Computed values

PtGe$_{2}$O$_{6}$ in Pbcn, #60, (0 2 1) face by r²SCAN => surface energy γ 1.52 J/m²
bismuth titanium oxide (Bi$_{6}$Ti$_{4}$O$_{17}$) in P1, #1, ($\bar{1}$ 1 1) face by r²SCAN => surface energy γ 0.80 J/m²
Hf4Ir2Pd2Sn2SbAs in C2, (11-1) surface by r²SCAN (remark: may be polar) => surface energy γ 1.81 J/m²
zirconium titanium silicide (Zr$_{3}$Ti$_{2}$Si$_{3}$) in Pnma, #62, (1 0 0) face by r²SCAN => surface energy γ 1.98 J/m²
ruthenium niobium oxide (Ru$_{3}$Nb$_{4}$O$_{14}$) in P4$_{2}$/mnm, #136, (1 0 1) face by r²SCAN => surface energy γ 1.42 J/m²
Ta5B6 in Cmmm, (010) surface by r²SCAN => surface energy γ 3.94 J/m²
gadolinium lutetium oxide (GdLuO$_{3}$) in Pnma, #62, (1 2 1) face by r²SCAN => surface energy γ 1.29 J/m²
TlLaSi$_{2}$O$_{6}$ in C2/c, #15, (1 1 $\bar{1}$) face by r²SCAN => surface energy γ 0.42 J/m²
intermetallic Hf$_{2}$Ru$_{5}$Ga$_{2}$ in P$\bar{3}$m1, #164, (11$\bar{2}$0) face by r²SCAN => surface energy γ 2.15 J/m²
KTiO(OH)3 in P213, (210) surface by r²SCAN => surface energy γ 0.28 J/m²
dysprosium oxide (Dy$_{2}$O$_{3}$) in Pbcn, #60, (2 1 1) face by r²SCAN => surface energy γ 1.37 J/m²
Ag$_{5}$Bi$_{4}$Se$_{4}$S$_{5}$ in I4/mmm, #139, (1 0 1) face by r2SCAN+rVV10 => surface energy γ 0.54 J/m²
Nb3Cd in C2/m, (001) surface by r²SCAN => surface energy γ 0.72 J/m²
Th3CO4 in R-3m, (10-14) surface by r²SCAN => surface energy γ 0.96 J/m²
zinc gallium tin antimonide (ZnGaSnSb$_{3}$) in Imm2, #44, (0 0 1) face by r2SCAN+rVV10 => surface energy γ 0.63 J/m²
intermetallic LuPd$_{7}$ in Fm$\bar{3}$m, #225, (1 1 1) face by r²SCAN => surface energy γ 1.51 J/m²
cadmium platinum selenide (Cd$_{23}$PtSe$_{24}$) in C2/m, #12, (2 0 $\bar{1}$) face by r²SCAN => surface energy γ 0.37 J/m²
intermetallic Pt$_{2}$Bi$_{3}$ in R$\bar{3}$, #148, (11$\bar{2}$3) face by r²SCAN => surface energy γ 0.66 J/m²
intermetallic Mo$_{2}$NiRu in Pmmn, #59, (1 0 1) face, spin-unpolarized by r²SCAN => surface energy γ 2.82 J/m²
Ca$_{2}$MgCdAs$_{2}$Te in R3m, #160, (01$\bar{1}$8) face by r2SCAN+rVV10 => surface energy γ 0.76 J/m²
calcium indium telluride (CaInTe$_{2}$) in P4/mmm, #123, (0 0 1) face by r2SCAN+rVV10 => surface energy γ 0.37 J/m²
olivine-type BeAl$_{2}$O$_{4}$, (2 1 1) face by r²SCAN (remark: may be polar) => surface energy γ 2.29 J/m²
zirconium platinum germanide (ZrPtGe) in P$\bar{6}$m2, #187, (0001) face by r²SCAN (remark: perhaps lowered by a distortion) => surface energy γ 1.12 J/m²
magnesium indium selenide (MgIn$_{2}$Se$_{4}$) in I$\bar{4}$, #82, (2 1 1) face by r2SCAN+rVV10 => surface energy γ 0.61 J/m²
Li$_{9}$MgIrPd$_{7}$In$_{6}$ in P2, #3, (1 1 $\bar{1}$) face by r2SCAN+rVV10 => surface energy γ 1.13 J/m²
intermetallic NiGaSn in R$\bar{3}$m, #166, (01$\bar{1}$8) face, spin-unpolarized by r²SCAN => surface energy γ 0.92 J/m²
cobalt nickel silicide (CoNi$_{7}$Si$_{8}$) in P$\bar{1}$, #2, (1 1 0) face, spin-unpolarized by r²SCAN => surface energy γ 2.04 J/m²
sodium cadmium oxide (NaCd$_{3}$O$_{4}$) in Cmmm, #65, (2 0 1) face by r²SCAN => surface energy γ 0.66 J/m²
Cr3O5 in Cmcm, (110) surface by r²SCAN => surface energy γ 1.08 J/m²
thorium protactinium carbide (Th$_{3}$PaC$_{4}$) in R$\bar{3}$m, #166, (01$\bar{1}$5) face by r2SCAN+rVV10 => surface energy γ 1.49 J/m²
LiSn$_{2}$O$_{3}$(OH)$_{3}$ in Pmn2$_{1}$, #31, (1 1 0) face by r2SCAN+rVV10 => surface energy γ 1.04 J/m²
ordered Mg$_{0.5}$Cd$_{0.5}$As$_{2}$ in F222, #22, (1 0 0) face by r²SCAN => surface energy γ 0.55 J/m²